Task: estimate the SevenNet-l3i5+D3(BJ) (machine-learned potential) result for Cs2SrOsO6 (space group Fm-3m).
Answer: shear modulus (Hill average) 31.63 GPa, Young's modulus (Hill average) 82.54 GPa, elastic constant C11 120.5 GPa, elastic constant C12 45.30 GPa, elastic constant C44 28.17 GPa and Poisson's ratio (Hill average) 0.304

Task: estimate the DFT (PBEsol) result for orthorhombic gallium aluminum antimonide Ga$_{2}$Al$_{3}$Sb$_{5}$ (space group Imm2, #44).
Answer: shear modulus (Hill average) 29.72 GPa, Young's modulus (Hill average) 75.13 GPa, Poisson's ratio (Hill average) 0.264, Vickers hardness (empirical estimate) 4.488 GPa and longitudinal speed of sound in a polycrystal 4.421 km/s

Q: What does MACE-MPA-0 (machine-learned potential) give for LaSc2NS2 (space group P-3m1)?
A: The shear modulus (Hill average) is 59.83 GPa, the Young's modulus (Hill average) is 148.8 GPa, the elastic constant C11 is 163.8 GPa, the elastic constant C12 is 58.77 GPa, the elastic constant C13 is 63.79 GPa and the elastic constant C33 is 171.5 GPa.

Q: What does SevenNet-l3i5 (machine-learned potential) give for tetragonal lithium zinc gallium oxide LiZn$_{2}$GaO$_{4}$ (space group I$\bar{4}$2m, #121)?
A: The shear modulus (Hill average) is 41.30 GPa, the Young's modulus (Hill average) is 109.8 GPa, the elastic constant C11 is 132.9 GPa, the elastic constant C12 is 87.49 GPa, the elastic constant C13 is 96.79 GPa and the elastic constant C33 is 141.8 GPa.